According to r2SCAN+rVV10, CuNa₂Sb₂ (C2/m) has an electric field gradient V_zz at Cu of 1.62 ×10²¹ V/m², a copper electric field gradient (EFG) asymmetry parameter of 0.78, a Cu quadrupolar coupling constant C_Q (absolute value) of 8.64 MHz and a highest NQR transition frequency for Cu of 4.74 MHz.

At the r2SCAN level, Au₂NaFr₂ (C2/c) shows an electric field gradient V_zz at Fr of 17.1 ×10²¹ V/m², a francium electric field gradient (EFG) asymmetry parameter of 0.71, an electric field gradient V_zz at Na of 0.87 ×10²¹ V/m², a sodium electric field gradient (EFG) asymmetry parameter of 0.93, a Na quadrupolar coupling constant C_Q (absolute value) of 2.18 MHz and a highest NQR transition frequency for Na of 1.24 MHz.

According to r2SCAN+rVV10, C₁₂H₁₂F₄O₈Zn (P-1) has an electric field gradient V_zz at Zn of -2.52 ×10²¹ V/m², a zinc electric field gradient (EFG) asymmetry parameter of 0.31, a Zn quadrupolar coupling constant C_Q (absolute value) of 7.44 MHz and a highest NQR transition frequency for Zn of 2.19 MHz.

According to r2SCAN, In₂RuNi (P4/mmm) has an electric field gradient V_zz at Ni of 0.90 ×10²¹ V/m², a nickel electric field gradient (EFG) asymmetry parameter of 0.00, a Ni quadrupolar coupling constant C_Q (absolute value) of 3.54 MHz, a highest NQR transition frequency for Ni of 1.77 MHz, an electric field gradient V_zz at Ru of 0.23 ×10²¹ V/m² and a ruthenium electric field gradient (EFG) asymmetry parameter of 0.00.

At the r2SCAN level, CrPSe (P2₁3) shows an electric field gradient V_zz at Cr of -0.137 ×10²¹ V/m², a chromium electric field gradient (EFG) asymmetry parameter of 0.00, a Cr quadrupolar coupling constant C_Q (absolute value) of 0.496 MHz, a highest NQR transition frequency for Cr of 0.248 MHz, an electric field gradient V_zz at P of 13.5 ×10²¹ V/m² and a phosphorus electric field gradient (EFG) asymmetry parameter of 0.00.

According to r2SCAN+rVV10, C10H8CoN2S2 (C2/c) has an electric field gradient V_zz at N of -5.25 ×10²¹ V/m², a nitrogen electric field gradient (EFG) asymmetry parameter of 0.18, a N quadrupolar coupling constant C_Q (absolute value) of 2.60 MHz, a highest NQR transition frequency for N of 2.06 MHz, an electric field gradient V_zz at Co of 3.96 ×10²¹ V/m² and a cobalt electric field gradient (EFG) asymmetry parameter of 0.72.

At the r2SCAN+U level, Cu₂Ti₃VP₆O₂₄ (P1) shows an electric field gradient V_zz at V of -7.44 ×10²¹ V/m², a vanadium electric field gradient (EFG) asymmetry parameter of 0.45, a V quadrupolar coupling constant C_Q (absolute value) of 9.36 MHz and a highest NQR transition frequency for V of 1.96 MHz.

At the r2SCAN level, Nb₅SnSe₈ (C2/m) shows an electric field gradient V_zz at Sn of -26.6 ×10²¹ V/m² and a tin electric field gradient (EFG) asymmetry parameter of 0.26.

According to r2SCAN, ScCuKS₃ (P2₁/m) has an electric field gradient V_zz at K of -1.25 ×10²¹ V/m², a potassium electric field gradient (EFG) asymmetry parameter of 0.36, a K quadrupolar coupling constant C_Q (absolute value) of 1.83 MHz, a highest NQR transition frequency for K of 0.934 MHz, an electric field gradient V_zz at Cu of -6.33 ×10²¹ V/m² and a copper electric field gradient (EFG) asymmetry parameter of 0.69.

At the r2SCAN level, Ti5MoPt2 (I4/mmm) shows an electric field gradient V_zz at Mo of 9.86 ×10²¹ V/m², a molybdenum electric field gradient (EFG) asymmetry parameter of 0.05, a Mo quadrupolar coupling constant C_Q (absolute value) of 5.24 MHz and a highest NQR transition frequency for Mo of 1.57 MHz.

At the r2SCAN level, Zn2SnSiN4 (Pmn21) shows an electric field gradient V_zz at Zn of -2.18 ×10²¹ V/m², a zinc electric field gradient (EFG) asymmetry parameter of 0.89, a Zn quadrupolar coupling constant C_Q (absolute value) of 6.44 MHz, a highest NQR transition frequency for Zn of 1.73 MHz, an electric field gradient V_zz at Sn of 5.39 ×10²¹ V/m² and a tin electric field gradient (EFG) asymmetry parameter of 0.22.

According to r2SCAN, In₃Bi₂O₈ (C2/m) has an electric field gradient V_zz at Bi of -8.49 ×10²¹ V/m², a bismuth electric field gradient (EFG) asymmetry parameter of 0.39, a Bi quadrupolar coupling constant C_Q (absolute value) of 86.6 MHz and a highest NQR transition frequency for Bi of 14.2 MHz.

At the r2SCAN level, RhNi₄Ti (F-43m) shows an electric field gradient V_zz at Ti of 0.00 ×10²¹ V/m², an electric field gradient V_zz at Ni of 0.93 ×10²¹ V/m², a nickel electric field gradient (EFG) asymmetry parameter of 0.00, a Ni quadrupolar coupling constant C_Q (absolute value) of 3.65 MHz, a highest NQR transition frequency for Ni of 1.82 MHz and an electric field gradient V_zz at Rh of 0.00 ×10²¹ V/m².

According to r2SCAN, Na4Zr2TiO4(CO3)4 (C2/c) has an electric field gradient V_zz at Zr of -10.4 ×10²¹ V/m², a zirconium electric field gradient (EFG) asymmetry parameter of 0.87, a Zr quadrupolar coupling constant C_Q (absolute value) of 44.4 MHz, a highest NQR transition frequency for Zr of 12.0 MHz, an electric field gradient V_zz at Ti of 8.75 ×10²¹ V/m² and a titanium electric field gradient (EFG) asymmetry parameter of 0.38.

At the r2SCAN level, hexagonal Na₃P shows an electric field gradient V_zz at P of 0.91 ×10²¹ V/m² and a phosphorus electric field gradient (EFG) asymmetry parameter of 0.00.

At the r2SCAN+rVV10 level, RhCsP₂S₇ (C2) shows an electric field gradient V_zz at P of 2.88 ×10²¹ V/m² and a phosphorus electric field gradient (EFG) asymmetry parameter of 0.79.

According to r2SCAN+U, FeBeGe₂O₆ (C2/c) has an electric field gradient V_zz at Be of -0.25 ×10²¹ V/m², a beryllium electric field gradient (EFG) asymmetry parameter of 0.79, a Be quadrupolar coupling constant C_Q (absolute value) of 0.323 MHz, a highest NQR transition frequency for Be of 0.177 MHz, an electric field gradient V_zz at Fe of -13.4 ×10²¹ V/m² and an iron electric field gradient (EFG) asymmetry parameter of 0.93.

According to r2SCAN, SrAgSeF (P4/nmm) has an electric field gradient V_zz at Ag of -1.76 ×10²¹ V/m², a silver electric field gradient (EFG) asymmetry parameter of 0.00, an electric field gradient V_zz at Sr of 2.85 ×10²¹ V/m², a strontium electric field gradient (EFG) asymmetry parameter of 0.00, a Sr quadrupolar coupling constant C_Q (absolute value) of 21.0 MHz and a highest NQR transition frequency for Sr of 3.51 MHz.

According to r2SCAN+rVV10, TlLiNaBr₃ (P2₁/m) has an electric field gradient V_zz at Na of -0.128 ×10²¹ V/m², a sodium electric field gradient (EFG) asymmetry parameter of 0.93, a Na quadrupolar coupling constant C_Q (absolute value) of 0.321 MHz, a highest NQR transition frequency for Na of 0.182 MHz, an electric field gradient V_zz at Li of 0.036 ×10²¹ V/m² and a lithium electric field gradient (EFG) asymmetry parameter of 0.25.

At the r2SCAN+U level, Ca₂MgCr₂O₈·2H₂O (P-1) shows an electric field gradient V_zz at Ca of -2.34 ×10²¹ V/m², a calcium electric field gradient (EFG) asymmetry parameter of 0.85, a Ca quadrupolar coupling constant C_Q (absolute value) of 2.31 MHz, a highest NQR transition frequency for Ca of 0.457 MHz, an electric field gradient V_zz at Mg of -1.06 ×10²¹ V/m² and a magnesium electric field gradient (EFG) asymmetry parameter of 0.38.

According to r2SCAN+rVV10, Dy6CoTe2 (P-62m) has an electric field gradient V_zz at Co of 6.34 ×10²¹ V/m², a cobalt electric field gradient (EFG) asymmetry parameter of 0.00, a Co quadrupolar coupling constant C_Q (absolute value) of 64.4 MHz, a highest NQR transition frequency for Co of 13.8 MHz, an electric field gradient V_zz at Te of -9.12 ×10²¹ V/m² and a tellurium electric field gradient (EFG) asymmetry parameter of 0.00.

According to r2SCAN, GaMn₃V₂ (Cmmm) has an electric field gradient V_zz at V of -0.77 ×10²¹ V/m², a vanadium electric field gradient (EFG) asymmetry parameter of 0.56, a V quadrupolar coupling constant C_Q (absolute value) of 0.972 MHz, a highest NQR transition frequency for V of 0.201 MHz, an electric field gradient V_zz at Ga of 3.99 ×10²¹ V/m² and a gallium electric field gradient (EFG) asymmetry parameter of 0.27.

At the r2SCAN level, RhAlBiO₆ (P-31c) shows an electric field gradient V_zz at Bi of -8.38 ×10²¹ V/m², a bismuth electric field gradient (EFG) asymmetry parameter of 0.00, a Bi quadrupolar coupling constant C_Q (absolute value) of 85.5 MHz, a highest NQR transition frequency for Bi of 14.3 MHz, an electric field gradient V_zz at Al of 0.31 ×10²¹ V/m² and an aluminum electric field gradient (EFG) asymmetry parameter of 0.00.

According to r2SCAN, Zn₂Sc (P6₃/mmc) has an electric field gradient V_zz at Sc of 0.33 ×10²¹ V/m², a scandium electric field gradient (EFG) asymmetry parameter of 0.00, a Sc quadrupolar coupling constant C_Q (absolute value) of 1.77 MHz and a highest NQR transition frequency for Sc of 0.379 MHz.

According to r2SCAN+U+rVV10, CrTlI₄ (C2/c) has an electric field gradient V_zz at Tl of -14.0 ×10²¹ V/m², a thallium electric field gradient (EFG) asymmetry parameter of 0.40, an electric field gradient V_zz at Cr of 1.39 ×10²¹ V/m², a chromium electric field gradient (EFG) asymmetry parameter of 0.09, a Cr quadrupolar coupling constant C_Q (absolute value) of 5.05 MHz and a highest NQR transition frequency for Cr of 2.53 MHz.

According to r2SCAN, Ga₂InMg₂ (P4/mbm) has an electric field gradient V_zz at Mg of 1.25 ×10²¹ V/m², a magnesium electric field gradient (EFG) asymmetry parameter of 0.10, a Mg quadrupolar coupling constant C_Q (absolute value) of 5.99 MHz, a highest NQR transition frequency for Mg of 1.79 MHz, an electric field gradient V_zz at In of -4.63 ×10²¹ V/m² and an indium electric field gradient (EFG) asymmetry parameter of 0.00.

At the r2SCAN+rVV10 level, Tl₂KBSe₃ (P2₁/m) shows an electric field gradient V_zz at K of -0.70 ×10²¹ V/m², a potassium electric field gradient (EFG) asymmetry parameter of 0.86, a K quadrupolar coupling constant C_Q (absolute value) of 1.03 MHz, a highest NQR transition frequency for K of 0.574 MHz, an electric field gradient V_zz at Tl of 9.09 ×10²¹ V/m² and a thallium electric field gradient (EFG) asymmetry parameter of 0.78.

At the r2SCAN+U level, α-FeSO₄ shows an electric field gradient V_zz at Fe of 17.6 ×10²¹ V/m², an iron electric field gradient (EFG) asymmetry parameter of 0.54, an electric field gradient V_zz at S of -2.93 ×10²¹ V/m², a sulfur electric field gradient (EFG) asymmetry parameter of 0.23, a S quadrupolar coupling constant C_Q (absolute value) of 4.91 MHz and a highest NQR transition frequency for S of 2.48 MHz.

According to r2SCAN, Pd₄TiZrHfAs₄ (Pm) has an electric field gradient V_zz at Hf of -8.34 ×10²¹ V/m², a hafnium electric field gradient (EFG) asymmetry parameter of 0.05, a Hf quadrupolar coupling constant C_Q (absolute value) of 680 MHz, a highest NQR transition frequency for Hf of 146 MHz, an electric field gradient V_zz at Zr of -3.03 ×10²¹ V/m² and a zirconium electric field gradient (EFG) asymmetry parameter of 0.02.

At the r2SCAN+U level, MoBaOF₄ (Pbcm) shows an electric field gradient V_zz at Ba of -5.67 ×10²¹ V/m², a barium electric field gradient (EFG) asymmetry parameter of 0.36, a Ba quadrupolar coupling constant C_Q (absolute value) of 32.3 MHz, a highest NQR transition frequency for Ba of 16.5 MHz, an electric field gradient V_zz at Mo of -8.01 ×10²¹ V/m² and a molybdenum electric field gradient (EFG) asymmetry parameter of 0.78.

According to r2SCAN+rVV10, KP7 (Pbcm) has an electric field gradient V_zz at K of -1.34 ×10²¹ V/m², a potassium electric field gradient (EFG) asymmetry parameter of 0.01, a K quadrupolar coupling constant C_Q (absolute value) of 1.95 MHz and a highest NQR transition frequency for K of 0.974 MHz.

At the r2SCAN level, SrY2PtO6 (P21/c) shows an electric field gradient V_zz at Sr of -15.1 ×10²¹ V/m², a strontium electric field gradient (EFG) asymmetry parameter of 0.52, a Sr quadrupolar coupling constant C_Q (absolute value) of 111 MHz, a highest NQR transition frequency for Sr of 18.1 MHz, an electric field gradient V_zz at Y of -9.96 ×10²¹ V/m² and an yttrium electric field gradient (EFG) asymmetry parameter of 0.78.